Calculations on interstitial Cd in diamond cubic Si (space group Fd-3m) (net spin 1 μB at charge +1 and 0 μB at charge 0, in a metastable form at charge 0) with DD-r2SCAN (remark: one charge is never the lowest (negative U); such barriers missed their lab check, and real ones can be far lower) yield a Marcus barrier for electron capture in charge state +1 of 2.41 eV.

With DFT (r2SCAN), we obtain for the Zr_Hf-H_i associate in monoclinic HfO2 (space group No. 14) (overall spin moment 1 μB when the defect charge is 0, 0 μB when it is -1, metastable arrangement when it is -1) (remark: one charge is never the lowest (negative U); one charge would lose its carrier to a band; from an extrapolated curve; such barriers missed their lab check, and real ones can be far lower) a Marcus barrier for electron capture in charge state 0 of 0.18 eV.